{"formula": "TiPdSi2", "sg": "Pmn21", "case": "(010) surface, 17.2 Å film", "xc": "PBEsol", "surface energy σ [J m-2]": 1.05}
{"formula": "L12 Cu3Pt", "case": "(111) surface, 8.6 Å film", "xc": "RPBE", "remark": "doubtful: it includes the strain energy of another functional's geometry", "surface energy σ [J m-2]": 1.16}
{"formula": "ordered Mg0.2Zn0.8S", "sg": "R3m", "case": "(11-20) surface, 5.8 Å film", "xc": "PBEsol", "remark": "doubtful: it includes the strain energy of another functional's geometry", "surface energy σ [J m-2]": 0.55}
{"formula": "Cs2SeBr6", "sg": "Fm-3m", "case": "(111) surface, 12.3 Å film", "xc": "LDA", "remark": "doubtful: it includes the strain energy of another functional's geometry", "surface energy σ [J m-2]": 0.12}
{"formula": "BaNbMnAs2", "sg": "I-4m2", "case": "(100) surface, 6.0 Å film", "xc": "PBE", "remark": "doubtful: it includes the strain energy of another functional's geometry", "surface energy σ [J m-2]": 1.20}
{"formula": "Mo2As2O", "sg": "R-3m", "case": "(0001) surface, 18.9 Å film", "xc": "PBEsol", "surface energy σ [J m-2]": 0.75}
{"formula": "SrHfO3", "sg": "Pnma", "case": "(100) surface, 8.7 Å film", "xc": "SevenNet-0 (machine-learned potential)", "surface energy σ [J m-2]": 1.20}
{"formula": "CoNi2Si6", "sg": "Immm", "case": "(100) surface, 5.7 Å film", "xc": "r²SCAN+rVV10", "surface energy σ [J m-2]": 1.94}